First-principles data

Nb6Mo5Ni (Immm); DFT-PBEsol; lowest optical phonon at the zone centre (negative if imaginary): 128.8 cm⁻¹
Nb6AlGa (Pm-3, #200); DFT-PBEsol; formation energy: -0.20 eV per atom
Sc3Y2Ga2N7 (R3m, #160), -1.2% isotropic strain within the (0001) plane; DFT-r2SCAN; volume: 11.5 Å³ per atom
Si5Ge3Sn2 (Cm), -0.75% uniaxial strain along [001]; DFT-PBEsol; volume: 23.2 Å³ per atom